Simulation summary

Within HSE06 on r2SCAN+rVV10 geometries, La-doped antipolar orthorhombic Pbca ZrO₂ with 6.25% La on the cation sites and 1.56% charge-compensating O vacancies on the O sites (epitaxially strained to the (111) plane of the polar phase at +2% biaxial strain, in its own lowest-energy orientation, single Zr₃₀La₂O₆₃ SQS) (remark: not checked against measurements) is found to have a top of the occupied states relative to that of the polar orthorhombic Pca2_1 film, anion-aligned of -0.06 eV and a conduction band minimum relative to that of the polar Pca21 film (aligned at the anions) of 0.26 eV. Within DFT-LDA, polar orthorhombic (Pca21) ZrO2 (clamped to the polar phase's (011) plane at +1% biaxial strain, in its own lowest orientation) (remark: not checked against measurements) is found to have a shortest axis of the pseudocubic unit cell of 5.015 Å, an intermediate pseudocubic lattice parameter of 5.037 Å and a max(apc, bpc, cpc) of 5.266 Å. Within r2SCAN with semicore states, an O atom (bonded to 1 In, 1 Ga and 1 Zn at 1.84 to 2.06 Å) in a-In–Ga–Zn–O with cation ratio In:Ga:Zn = 1:2:1 (no defects, quench #8) (remark: such values missed their lab check; a learned potential made the glass) is found to have a ¹⁷O quadrupolar coupling constant C_Q of 5.22 MHz. Within r2SCAN+rVV10, a zero-bias MIM junction of FE Hf₀.₅Zr₀.₅O₂(001) (Pca2_1) with Ni(111) on both sides (film 8 cation planes thick, ordered alloying, fcc Ni at the film's in-plane lattice constant, sharp monodomain, cubic fluorite reference for P, at the film–Ni interface P points away from) (remark: not checked against measurements) is found to have a number of contacts from film O to electrode Ni, normalized by interface area of 17.7 per nm², a minimum distance between O in the film and Ni in the electrode of 1.89 Å, a mean contact distance d(O_film–Ni_electrode) of 1.97 Å, a number of contacts from film Zr to electrode Ni, normalized by interface area of 15.1 per nm², a minimum distance between Zr in the film and Ni in the electrode of 2.74 Å and a mean contact distance d(Zr_film–Ni_electrode) of 3.23 Å. Within ωB97M-V/SMD//B3LYP-D4, hydrolytic cleavage of the silicon–germanium bond of the SiGe model compound Si(GeH₃)₃-GeH₃ facilitated by aqueous NH₃ (extra explicit waters: 3, etchant: 1 M, mechanism: associative) (remark: this method missed its lab check) is found to have a relative Gibbs energy of the pre-reactive complex (25 °C, separated reactants as zero) of 27.3 kJ/mol, an activation free energy ΔG‡ from the isolated reactants to TS1 at 25 °C (H transfer with formation of the Si-O bond) of 88.1 kJ/mol, a free-energy difference at 25 °C (first intermediate, an adduct, minus separated reactants) of 73.1 kJ/mol, a ΔG(isolated reactants → transition state 2) for cleavage of the Si–Ge bond at 25 °C of 90.7 kJ/mol, a Gibbs free energy of the second intermediate (bond cleaved, new group on the central atom) relative to the separated reactants at 25 °C of 62.2 kJ/mol and a ΔG‡ for H transfer via TS3 measured from the separated reactants at 25 °C of 75.4 kJ/mol. La/Ta co-doped tetragonal Hf₀.₅Zr₀.₅O₂ (P42/nmc) with 6.25% La and 6.25% Ta on the cation sites (epitaxially strained to the (001) plane of the polar phase at 0% biaxial strain, in its own lowest-energy orientation, single Hf₁₄Zr₁₄La₂Ta₂O₆₄ SQS) was studied in HSE06 on r2SCAN+rVV10 geometries (remark: not checked against measurements; the tetragonal cell is distorted, and is tetragonal only on average), where its top of the occupied states relative to that of the polar orthorhombic Pca2_1 film, anion-aligned equals -0.05 eV and its conduction band minimum relative to that of the polar Pca21 film (aligned at the anions) equals 0.12 eV. the transition state of the gas-phase protolysis RuF5 + HCOOH → Ru(HCOO)F4 + HF (quartet path) was studied in ωB97X-D3(BJ), where its magnitude of the imaginary vibrational frequency equals 158 cm-1, its Hirshfeld fragment charge (first reactant) equals -0.02 e and its net spin population on the first reactant fragment equals 2.91. A native indium interstitial (Inᵢ) in zinc-blende indium phosphide (F4̄3m) (lowest formation energy configuration for each q) was studied in hybrid DFT (HSE06), where its triply degenerate eigenvalue of the elastic dipole tensor (q = +2, EF = Ev, > 0 for dilatation of the crystal) equals 13.8 eV. monoclinic (P21/c) HfO2 with Y on 6.25% of the cation sites and V on 6.25% of the cation sites (stress-free, one quasi-random Hf28Y2V2O64 cell) was studied in DFT (r2SCAN) (remark: not checked against measurements), where its shortest axis of the pseudocubic unit cell equals 5.111 Å, its intermediate pseudocubic lattice parameter equals 5.161 Å and its max(apc, bpc, cpc) equals 5.341 Å. MgCp2 adsorbed on GaN(0001), with NH2 on three in four of the top Ga atoms and NH3 on the rest (coverage 0.95 per nm², intact) was studied in r2SCAN+rVV10 (remark: not checked against measurements; the slab has an unscreened polarization field), where its E_ads (negative for stable adsorption) equals -0.52 eV. Within r2SCAN ΔSCF on r2SCAN+rVV10 geometries, a surface As atom (bonded to 3 Ga and As; 0.2 Å below the adsorbate-free surface's top heavy atom) beside reacted N2O (split into N2 (with no bond to the surface) and O (on Ga)) on clean GaAs(110) surface (adsorbed at an areal density of 0.74/nm²) (remark: its lab check passed, but had no case like this; its calibration, in a metal, may not carry over; other products may be lower) is found to have an As 3d5/2 binding energy (referenced to the vacuum level of the adsorbate-free surface, calibrated to one measured line) of 46.20 eV. Within PBEsol on r2SCAN geometries, vacancy-mediated hafnium diffusion in RuTi (Pm3̄m) (begun from Hf on an Ru site and an Ru vacancy, lowest pair configuration with Hf relocated to an Ti site) (remark: not checked against measurements; a structure wasn't relaxed in its final electronic state; may not be converged with the cell's size; the host rearranges differently round the pair and the lone vacancy) is found to have a binding energy of the solute–vacancy pair (positive values mean binding) of 0.73 eV. the aqueous deprotonation with ligand loss [Ca(C₂H₃O₂)(H₂O)₆]⁺ → [Ca(C₂H₃O₂)(OH)(H₂O)₄] + H₂O + H⁺ (ligand, in any protonation state: acetate) was studied in PBE0-D3(BJ)/SMD//B3LYP-D4 with 12 explicit outer waters (remark: the same calculation in ωB97M-V/SMD missed its lab check; the method's mean absolute error on like measurements is 2.2 log units), where its acidity constant pK_a at 25 °C equals 9.5. a germanium vacancy close to the interface between SiO₂ and Si₀.₅Ge₀.₅(001) strained to the Si lattice constant (depth in Si₀.₅Ge₀.₅ = 6.4 Å relative to interface 1, first-shell neighbours 2×Ge, 2×Si) was studied in TASK (remark: one site in one model; a nearby site is lower; a lower state of another sort isn't counted; the same calculation in HSE06 missed its lab check), where its (0/-1) charge transition level above the VBM of Si₀.₅Ge₀.₅ equals 0.09 eV and its (-1/-2) charge transition level above the VBM of Si₀.₅Ge₀.₅ equals 0.43 eV. Within LAK on r2SCAN geometries, an O atom (bonded to 4 Zn; 3.54 Å from the defect) at an O vacancy with one H 2.5 Å away (charge -1; as H on metal; the missing O was bonded to 1 In and 3 Zn; the metals nearest to the vacant site are Zn at 1.5 Å, Zn at 1.7 Å, In at 2.1 Å, Zn at 2.1 Å and Zn at 3.1 Å) in amorphous In-Zn mixed oxide with a molar In-to-Zn ratio of 1:3 (remark: such values missed their lab check; a learned potential made the glass; it may ionize in a larger cell; metals trap two of the electrons, and in HSE06 such forms are almost never as stable as charge +1) is found to have a ¹⁷O quadrupolar coupling constant C_Q of 1.74 MHz. tin disulfide (SnS₂) (P3̄m1) (1T polytype, shear on the (0001) plane along [1̄100], all other stress components relaxed) was studied in optB88-vdW (remark: the indices depend on the axes' setting, which may be turned 180° about c from the usual one), where its shear component of the Cauchy stress at an imposed shear strain of 17.5% equals 0.86 GPa.